DFT results

[PBEsol ΔSCF on r2SCAN+rVV10 geometries] F-terminated α-cristobalite SiO2(101) (4.9 F/nm²), surface F atom (bonded to Si, and to Hf of the adsorbate; level with the adsorbate-free surface's top heavy atom) beside intact adsorbed HfCl4, adsorption density 0.61 nm⁻² (remark: its lab check passed, but had no case like this): F 1s binding energy (referenced to the vacuum level of the adsorbate-free surface, calibrated to one measured line) = 693.54 eV
[r2SCAN ΔSCF on r2SCAN+rVV10 geometries] pristine cobalt (0001) substrate, F atom (bonded to 3 Co of the surface; one of 2 alike) of reacted XeF2 (split into Xe (with no bond to the surface) and 2 × F (on Co)), adsorption density 1.19 nm⁻² (remark: its lab check passed, but had no case like this; other products may be lower): Fermi-referenced F 1s XPS binding energy calibrated to a single measured peak = 683.78 eV
[HSE06 ΔSCF on r2SCAN+rVV10 geometries] bare non-crystalline InGaZnO4, F atom (bonded to W, and to Ga of the surface) of intact adsorbed WF6, adsorption density 0.86 nm⁻² (remark: its lab check passed, but had no case like this; one small patch, and a learned potential made the glass; partly dissociated, with a bond stretched by over 18%; a bond of the surface opens): F 1s binding energy (referenced to the vacuum level of the adsorbate-free surface, calibrated to one measured line) = 691.61 eV
[RPBE ΔSCF on r2SCAN+rVV10 geometries] 0.5 ML O(3-fold hollow)/Mo(110)-(2×1), F atom (bonded to 3 Mo of the surface) of reacted HF (split into F (on Mo) and H (on Mo)), adsorption density 0.89 nm⁻² (remark: its lab check passed, but had no case like this; other products may be lower): Fermi-referenced F 1s XPS binding energy calibrated to a single measured peak = 684.67 eV
[PBEsol ΔSCF on r2SCAN+rVV10 geometries] β-Si3N4(0001) with 6.0 NH2 and 6.0 NH per nm², F atom (bonded to Ta; accepting an H bond from N; one of 5 alike) of intact adsorbed TaF5, coverage 0.67 per nm² (remark: its lab check passed, but had no case like this): F 1s binding energy (referenced to the vacuum level of the adsorbate-free surface, calibrated to one measured line) = 689.59 eV
[PBEsol ΔSCF on r2SCAN+rVV10 geometries] bare monoclinic HfO2(-111), F atom (in F5W; bonded to W, and to Hf of the surface; one of 2 alike) of reacted WF6 (split into F5W (on Hf and O) and F (on Hf)), coverage 0.76 per nm² (remark: its lab check passed, but had no case like this; other products may be lower): F 1s binding energy (referenced to the vacuum level of the adsorbate-free surface, calibrated to one measured line) = 689.64 eV
[HSE06 ΔSCF on r2SCAN+rVV10 geometries] amorphous Al2O3 surface at a coverage of 7.2 F atoms per nm², surface F atom (bonded to Al; 0.3 Å above the adsorbate-free surface's top heavy atom) beside intact adsorbed NH3, adsorption density 0.90 nm⁻² (remark: its lab check passed, but had no case like this; one small patch, and a learned potential made the glass; the surface is metastable, as it has a lower form; a bond of the surface opens): F 1s binding energy (referenced to the vacuum level of the adsorbate-free surface, calibrated to one measured line) = 691.37 eV
[PBEsol ΔSCF on r2SCAN+rVV10 geometries] fluorinated MgO(111), with 13.1 bridging F per nm², surface F atom (bonded to 3 Mg, and to Al of the adsorbate; 0.2 Å above the adsorbate-free surface's top heavy atom) beside intact adsorbed AlCl3, adsorption density 1.09 nm⁻² (remark: its lab check passed, but had no case like this): F 1s binding energy (referenced to the vacuum level of the adsorbate-free surface, calibrated to one measured line) = 692.88 eV
[HSE06 ΔSCF] amorphous HfO2 on amorphous InGaZn4O7, added F atom (bonded to 1 Ga at 1.91 Å and 1 Hf at 2.12 Å with an angle of 145°; 0.3 Å into the amorphous InGaZn4O7 from the interface) at an O vacancy with added F (charge +1; 0.3 Å into the amorphous InGaZn4O7 from the interface) in a stack (remark: atoms' shifts narrowly missed their lab check; one small model of the interface): F 1s BE vs. amorphous InGaZn4O7 VBM (calibrated to one measured line) = 683.44 eV
[RPBE ΔSCF on r2SCAN+rVV10 geometries] uncovered (111) face of CoSi2 with a terminal silicon–cobalt–silicon trilayer, F atom (bonded to Si of the surface; one of 3 alike) of reacted NF3 (split into N (on Co and Si) and 3 × F (on Si)), adsorption density 0.91 nm⁻² (remark: its lab check passed, but had no case like this; other products may be lower): Fermi-referenced F 1s XPS binding energy calibrated to a single measured peak = 684.80 eV
[r2SCAN ΔSCF on r2SCAN+rVV10 geometries] hydroxylated monoclinic ZrO2(-111), with 4.5 bridging OH per nm², F atom (bonded to Zr of the surface; accepting an H bond from O; one of 2 alike) of reacted F2 (split into 2 × F (on Zr)), coverage 0.75 per nm² (remark: its lab check passed, but had no case like this; other products may be lower): F 1s binding energy (referenced to the vacuum level of the adsorbate-free surface, calibrated to one measured line) = 688.48 eV
[HSE06 ΔSCF on r2SCAN+rVV10 geometries] hydrogen-passivated Si(111) surface with one H per outermost Si atom, F atom (in ClF, which has no bond to the surface; bonded to Cl) of reacted ClF3 (split into ClF (with no bond to the surface) and 2 × F (on Si)), adsorption density 0.87 nm⁻² (remark: other products may be lower; less sure, as electrons probably drifted into a level that the hole pulls down; a charge-transfer final state, so the main line may lie higher): F 1s binding energy (referenced to the vacuum level of the adsorbate-free surface, calibrated to one measured line) = 689.84 eV
[RPBE ΔSCF on r2SCAN+rVV10 geometries] pristine rhodium (111) substrate, F atom (bonded to C; one of 3 alike) of intact adsorbed CF3COOH, adsorption density 1.01 nm⁻² (remark: its lab check passed, but had no case like this): Fermi-referenced F 1s XPS binding energy calibrated to a single measured peak = 686.98 eV
[r2SCAN ΔSCF on r2SCAN+rVV10 geometries] pristine aluminum (111) substrate, F atom (bonded to Al of the surface) of reacted CF2 (split into CF (on Al) and F (on Al)), adsorption density 0.91 nm⁻² (remark: its lab check passed, but had no case like this; other products may be lower): Fermi-referenced F 1s XPS binding energy calibrated to a single measured peak = 683.79 eV
[RPBE ΔSCF on r2SCAN+rVV10 geometries] clean NiSi(010) (Pnma setting, b the shortest axis), F atom (bonded to C; one of 3 alike) of intact adsorbed CF3COOH, adsorption density 0.89 nm⁻² (remark: its lab check passed, but had no case like this; the thin slab distorts; the surface is metastable, as it has a lower form; at best metastable, as a reacted form is lower): Fermi-referenced F 1s XPS binding energy calibrated to a single measured peak = 687.68 eV
[PBEsol ΔSCF on r2SCAN+rVV10 geometries] (2×1)-reconstructed Si0.5Ge0.5(100) with each dimer atom capped by a single H, F atom (in C4F6; bonded to C; F-C 1.37 Å; one of 3 alike) of reacted hexafluorobutadiene (inserted into a surface Ge-Si bond), adsorption density 0.82 nm⁻² (remark: its lab check passed, but had no case like this; one random arrangement of the alloy; other products may be lower): F 1s binding energy (referenced to the vacuum level of the adsorbate-free surface, calibrated to one measured line) = 691.38 eV